DFT results

LDA gives Cs4Pb4Br11Cl in No. 6 a formation energy per atom of -1.62 eV/atom. PBE predicts that the (100) surface of SrCa2MgPb2 in Pmn21 (5.1 Å film) has an E_vac − E_VBM of 2.49 eV.